Within GW (G₀W₀@r²SCAN), antifluorite K2ReCl6 in Fm-3m (+3% axial strain in the [001] direction) (remark: not the ground state) is found to have a theoretical band gap of 3.74 eV.